Computed values

One H2 molecule in Si₃₆F₈O₆₈ model of FSG (SiOF) containing 7 atom % F (at the bottleneck of one simulation cell, within a ring of 7 Si and 7 O, centered 2.06 Å from the nearest atom of the unperturbed glass, shortest contact H···O 2.37 Å) was studied in transition-state theory on r²SCAN+rVV10 (remark: not checked against measurements; the glass is a bond-switching model; uncertain by an order of magnitude or more; a real film may be far more permeable), where its log10 of the permeability in mol/(m s Pa) (that cell's, dilute gas, 25 °C) equals -18.0, its log10 of the permeability in mol/(m s Pa) (that cell's, dilute gas, 200 °C) equals -16.0, its log10 of the permeability in mol/(m s Pa) (that cell's, dilute gas, 400 °C) equals -15.0 and its log10 of the permeability in mol/(m s Pa) (that cell's, dilute gas, 900 °C) equals -13.8. Within transition-state theory on r²SCAN+rVV10, one HCl molecule in hydrogenated amorphous carbon (a-C:H) with 36% H (modelled as C96H54) (remark: not checked against measurements; the glass is a bond-switching model; for the intact gas, which may also react with the glass; uncertain by an order of magnitude or more; a real film may be far more permeable; in some cells a lower path may be missing) is found to have a log10 of the permeability in mol/(m s Pa) (dilute gas, 200 °C, median over 5 cells) of -39.3 and a log10 of the permeability in mol/(m s Pa) (dilute gas, 400 °C, median over 5 cells) of -32.1. Within transition-state theory on r²SCAN+rVV10, one CO molecule in amorphous SiOCN with 11% H (modelled as Si40O40N18C10H14) (at one cell's bottleneck, in a ring of 8 Si, 1 C, 2 N and 5 O atoms, centred 2.18 Å from the nearest atom of the undisturbed glass, closest contact C to H 2.36 Å) (remark: not checked against measurements; the glass is a bond-switching model; for the intact gas, which may also react with the glass; uncertain by an order of magnitude or more; a real film may be far more permeable) is found to have a log10 of the permeability in mol/(m s Pa) (that cell's, dilute gas, 25 °C) of -19.9, a log10 of the permeability in mol/(m s Pa) (that cell's, dilute gas, 200 °C) of -18.2 and a log10 of the permeability in mol/(m s Pa) (that cell's, dilute gas, 400 °C) of -17.3. One H2O molecule in low-density a-SiO₂ (at the bottleneck of one simulation cell, within a ring of 7 Si and 7 O, centered 2.38 Å from the nearest atom of the unperturbed glass, shortest contact H···O 1.89 Å) was studied in transition-state theory on r²SCAN+rVV10 (remark: not checked against measurements; the glass is a bond-switching model; may hold only below about 10^5 Pa; one of the path's saddles is unconfirmed, so the barrier may be too low; a lower path may be missing; uncertain by an order of magnitude or more; a real film may be far more permeable), where its log10 of the permeability in mol/(m s Pa) (that cell's, dilute gas, 25 °C) equals -14.9. Within transition-state theory on rev-vdW-DF2 on r²SCAN+rVV10 geometries, one Cl2 molecule in organosilicate glass (SiCOH) with one methyl group to three Si (modelled as Si30C10O55H30) (remark: not checked against measurements; the glass is a bond-switching model; may hold only below about 10^4 Pa; uncertain by an order of magnitude or more; a real film may be far more permeable; in some cells a lower path may be missing, or the top is approximate, as no saddle converged) is found to have a log10 of the permeability in mol/(m s Pa) (dilute gas, 25 °C, median over 5 cells) of -25.2. Within transition-state theory on r²SCAN+rVV10, one HF molecule in amorphous Si4O5N2 (remark: not checked against measurements; a learned potential made the glass; for the intact gas, which may also react with the glass; uncertain by an order of magnitude or more; a real film may be far more permeable; in some cells the gas reacts beyond the saddle, or one of the path's saddles is unconfirmed, so the barrier may be too low, or the top is approximate, as no saddle converged) is found to have a log10 of the permeability in mol/(m s Pa) (dilute gas, 200 °C, median over 5 cells) of -20.3, a log10 of the permeability in mol/(m s Pa) (dilute gas, 400 °C, median over 5 cells) of -18.7 and a log10 of the permeability in mol/(m s Pa) (dilute gas, 900 °C, median over 5 cells) of -17.0. One Kr atom in amorphous silicon oxycarbide with 9% C and no H (modelled as Si42C10O64) (at one cell's bottleneck, in a ring of 10 Si, 1 C and 9 O atoms, centred 2.31 Å from the nearest atom of the undisturbed glass, closest contact Kr to O 2.62 Å) was studied in transition-state theory on r²SCAN+rVV10 (remark: not checked against measurements; the glass is a bond-switching model; uncertain by an order of magnitude or more; a real film may be far more permeable), where its log10 of the permeability in mol/(m s Pa) (that cell's, dilute gas, 200 °C) equals -29.0, its log10 of the permeability in mol/(m s Pa) (that cell's, dilute gas, 400 °C) equals -24.6 and its log10 of the permeability in mol/(m s Pa) (that cell's, dilute gas, 900 °C) equals -20.2. Within transition-state theory on r²SCAN+rVV10, one Ar atom in hydrogenated amorphous SiCN with 39 atomic percent hydrogen (simulated as Si₃₆N₂₂C₂₈H₅₄) (at the migration bottleneck of one glass model, centred 2.05 Å from the nearest atom before gas insertion, tightest contact 2.21 Å from guest Ar to host H) (remark: not checked against measurements; the glass is a bond-switching model; uncertain by an order of magnitude or more; a real film may be far more permeable) is found to have a log10 of the permeability in mol/(m s Pa) (that cell's, dilute gas, 25 °C) of -24.5, a log10 of the permeability in mol/(m s Pa) (that cell's, dilute gas, 200 °C) of -20.6 and a log10 of the permeability in mol/(m s Pa) (that cell's, dilute gas, 400 °C) of -18.7. One He atom in amorphous sp²-BN (at the migration bottleneck of one model cell, inside a ring containing 8 B and 8 N, centre 2.03 Å from the nearest atom of the guest-free glass, minimum guest–host distance 2.17 Å (He–B)) was studied in transition-state theory on r²SCAN+rVV10 (remark: not checked against measurements; the glass is a bond-switching model; uncertain by an order of magnitude or more; a real film may be far more permeable), where its log10 of the permeability in mol/(m s Pa) (that cell's, dilute gas, 25 °C) equals -20.3, its log10 of the permeability in mol/(m s Pa) (that cell's, dilute gas, 200 °C) equals -17.6 and its log10 of the permeability in mol/(m s Pa) (that cell's, dilute gas, 400 °C) equals -16.3. One H2 molecule in Al₂SiO₅ with an amorphous structure was studied in transition-state theory on rev-vdW-DF2 on r²SCAN+rVV10 geometries (remark: not checked against measurements; a learned potential made the glass; uncertain by an order of magnitude or more; a real film may be far more permeable), where its log10 of the permeability in mol/(m s Pa) (dilute gas, 25 °C, median over 5 cells) equals -36.4, its log10 of the permeability in mol/(m s Pa) (dilute gas, 200 °C, median over 5 cells) equals -27.8, its log10 of the permeability in mol/(m s Pa) (dilute gas, 400 °C, median over 5 cells) equals -23.5 and its log10 of the permeability in mol/(m s Pa) (dilute gas, 900 °C, median over 5 cells) equals -19.0. Within transition-state theory on rev-vdW-DF2 on r²SCAN+rVV10 geometries, one He atom in phosphosilicate glass with one P to eight Si (modelled as Si32P4O74) (remark: not checked against measurements; the glass is a bond-switching model; uncertain by an order of magnitude or more; a real film may be far more permeable) is found to have a log10 of the permeability in mol/(m s Pa) (dilute gas, 25 °C, median over 5 cells) of -17.7, a log10 of the permeability in mol/(m s Pa) (dilute gas, 200 °C, median over 5 cells) of -16.0, a log10 of the permeability in mol/(m s Pa) (dilute gas, 400 °C, median over 5 cells) of -15.2 and a log10 of the permeability in mol/(m s Pa) (dilute gas, 900 °C, median over 5 cells) of -14.2. One H2O molecule in porous methylated silica glass (SiCOH) containing two CH3 groups per three Si (modeled by Si₂₇C₁₈O₄₅H₅₄) (at the migration bottleneck of one glass model, centred 2.07 Å from the nearest atom before gas insertion, tightest contact 1.98 Å from guest H to host O) was studied in transition-state theory on r²SCAN+rVV10 (remark: this method missed its lab check on average over such films; the glass is a bond-switching model; uncertain by an order of magnitude or more; a real film may be far more permeable), where its log10 of the permeability in mol/(m s Pa) (that cell's, dilute gas, 200 °C) equals -12.6 and its log10 of the permeability in mol/(m s Pa) (that cell's, dilute gas, 400 °C) equals -13.3. Within transition-state theory on r²SCAN+rVV10, one HF molecule in hydrogenated amorphous silicon carbide (a-SiC:H, 42 at.% H, Si₄₀C₄₄H₆₀ cell) (diffusion bottleneck in a single cell, its center 1.13 Å from the closest atom of the guest-free glass, closest contact d(H···H) = 1.68 Å) (remark: not checked against measurements; the glass is a bond-switching model; may hold only below about 10^4 Pa; uncertain by an order of magnitude or more; a real film may be far more permeable) is found to have a log10 of the permeability in mol/(m s Pa) (that cell's, dilute gas, 25 °C) of -27.0. One CO2 molecule in hydrogenated amorphous SiCN with 21 atomic percent hydrogen (simulated as Si₄₆N₃₂C₂₆H₂₈) was studied in transition-state theory on PBE0-D3(BJ) on r²SCAN+rVV10 geometries (remark: not checked against measurements; the glass is a bond-switching model; for the intact gas, which may also react with the glass; may be too low, as a cell with no path isn't counted; uncertain by an order of magnitude or more; a real film may be far more permeable; in some cells the gas reacts beyond the saddle), where its log10 of the permeability in mol/(m s Pa) (dilute gas, 25 °C, median over 2 cells) equals -37.0, its log10 of the permeability in mol/(m s Pa) (dilute gas, 200 °C, median over 2 cells) equals -29.1 and its log10 of the permeability in mol/(m s Pa) (dilute gas, 400 °C, median over 2 cells) equals -25.1. One Cl2 molecule in borophosphosilicate glass with three B and two P to 14 Si (modelled as Si28B6P4O75) (at one cell's bottleneck, in a ring of 5 Si, 1 B, 1 P and 7 O atoms, centred 2.19 Å from the nearest atom of the undisturbed glass, closest contact Cl to B 2.56 Å) was studied in transition-state theory on r²SCAN+rVV10 (remark: not checked against measurements; the glass is a bond-switching model; may hold only below about 10^5 Pa; uncertain by an order of magnitude or more; a real film may be far more permeable), where its log10 of the permeability in mol/(m s Pa) (that cell's, dilute gas, 25 °C) equals -37.1. Within transition-state theory on r²SCAN+rVV10, one CO molecule in a-SiBCN containing 8 at.% H (Si₂₈B₂₄N₅₄C₈H₁₀ cell) (at the limiting constriction of one cell, ringed by 8 Si, 3 B and 11 N atoms, centre 2 Å from the nearest atom of the unperturbed matrix, nearest contact O–H at 2.20 Å) (remark: not checked against measurements; the glass is a bond-switching model; may hold only below about 10^4 Pa; for the intact gas, which may also react with the glass; uncertain by an order of magnitude or more; a real film may be far more permeable) is found to have a log10 of the permeability in mol/(m s Pa) (that cell's, dilute gas, 25 °C) of -33.1. One Xe atom in hybrid organosilica glass (SiCOH) with CH₂ substituted for one in four bridging oxygens (simulation cell Si₃₂C₁₆O₄₈H₃₂) was studied in transition-state theory on PBE0-D3(BJ) on r²SCAN+rVV10 geometries (remark: not checked against measurements; the glass is a bond-switching model; may hold only below about 10^4 Pa; uncertain by an order of magnitude or more; a real film may be far more permeable), where its log10 of the permeability in mol/(m s Pa) (dilute gas, 25 °C, median over 5 cells) equals -37.6. One Ar atom in amorphous SiOₓ with x = 1.75 (modelled as Si40O70) was studied in transition-state theory on r²SCAN+rVV10 (remark: not checked against measurements; the glass is a bond-switching model; may hold only below about 10^5 Pa; uncertain by an order of magnitude or more; a real film may be far more permeable), where its log10 of the permeability in mol/(m s Pa) (dilute gas, 25 °C, median over 5 cells) equals -33.8. Within transition-state theory on r²SCAN+rVV10, one H2 molecule in HfO₂ with an amorphous structure (at the bottleneck of one simulation cell, within a ring of 5 Hf and 5 O, centered 0.88 Å from the nearest atom of the unperturbed glass, shortest contact H···O 1.74 Å) (remark: not checked against measurements; a learned potential made the glass; bonds of the glass change; for the intact gas, which may also react with the glass; uncertain by an order of magnitude or more; a real film may be far more permeable) is found to have a log10 of the permeability in mol/(m s Pa) (that cell's, dilute gas, 25 °C) of -37.4, a log10 of the permeability in mol/(m s Pa) (that cell's, dilute gas, 200 °C) of -28.7 and a log10 of the permeability in mol/(m s Pa) (that cell's, dilute gas, 400 °C) of -24.2. Within transition-state theory on r²SCAN+rVV10, one Ne atom in hydrogenated silicon nitride glass (SiN:H, H atomic fraction 20%) represented by Si₄₄N₆₂H₂₆ (at the bottleneck of one cell, in a ring of 8 Si and 8 N atoms, centered 1.87 Å from the nearest atom of the unperturbed glass, shortest contact Ne–H 2.12 Å) (remark: not checked against measurements; the glass is a bond-switching model; the barrier is only a lower bound for its path; the top is approximate, as no saddle converged; uncertain by an order of magnitude or more; a real film may be far more permeable) is found to have a log10 of the permeability in mol/(m s Pa) (that cell's, dilute gas, 25 °C) of -33.7, a log10 of the permeability in mol/(m s Pa) (that cell's, dilute gas, 200 °C) of -26.4 and a log10 of the permeability in mol/(m s Pa) (that cell's, dilute gas, 400 °C) of -22.7. One He atom in amorphous organosilicate dielectric (SiCOH) containing one -CH3 group per silicon atom (simulated as Si₂₂C₂₂O₃₃H₆₆) was studied in transition-state theory on PBE0-D3(BJ) on r²SCAN+rVV10 geometries (remark: not checked against measurements; the glass is a bond-switching model; uncertain by an order of magnitude or more; a real film may be far more permeable; in some cells the top is approximate, as no saddle converged), where its log10 of the permeability in mol/(m s Pa) (dilute gas, 25 °C, median over 5 cells) equals -16.5, its log10 of the permeability in mol/(m s Pa) (dilute gas, 200 °C, median over 5 cells) equals -15.1 and its log10 of the permeability in mol/(m s Pa) (dilute gas, 400 °C, median over 5 cells) equals -14.4. Within transition-state theory on rev-vdW-DF2 on r²SCAN+rVV10 geometries, one Ar atom in amorphous ZrO2 (remark: not checked against measurements; a learned potential made the glass; uncertain by an order of magnitude or more; a real film may be far more permeable; in some cells a lower path may be missing, or what the saddle joins is unconfirmed, or the barrier is only a lower bound for its path) is found to have a log10 of the permeability in mol/(m s Pa) (dilute gas, 25 °C, median over 5 cells) of -103.2, a log10 of the permeability in mol/(m s Pa) (dilute gas, 200 °C, median over 5 cells) of -70.4 and a log10 of the permeability in mol/(m s Pa) (dilute gas, 400 °C, median over 5 cells) of -53.8. Within transition-state theory on r²SCAN+rVV10, one Kr atom in amorphous SiO₂ with one OH group per six Si atoms (Si₃₆O₇₅H₆ model) (at the bottleneck of one simulation cell, within a ring of 7 Si and 7 O, centered 2.16 Å from the nearest atom of the unperturbed glass, shortest contact Kr···O 2.75 Å) (remark: not checked against measurements; the glass is a bond-switching model; may hold only below about 10^5 Pa; uncertain by an order of magnitude or more; a real film may be far more permeable) is found to have a log10 of the permeability in mol/(m s Pa) (that cell's, dilute gas, 25 °C) of -37.3. Within transition-state theory on PBE0-D3(BJ) on r²SCAN+rVV10 geometries, one CH4 molecule in a-Si:H supercell of composition H₁₂Si₁₀₈ (hydrogen atomic fraction 10%) (remark: not checked against measurements; a learned potential made the glass; uncertain by an order of magnitude or more; a real film may be far more permeable; in some cells a lower path may be missing, or what the saddle joins is unconfirmed, or the barrier is only a lower bound for its path, or one of the path's saddles is unconfirmed, so the barrier may be too low) is found to have a log10 of the permeability in mol/(m s Pa) (dilute gas, 25 °C, median over 5 cells) of -93.6, a log10 of the permeability in mol/(m s Pa) (dilute gas, 200 °C, median over 5 cells) of -64.7 and a log10 of the permeability in mol/(m s Pa) (dilute gas, 400 °C, median over 5 cells) of -49.9.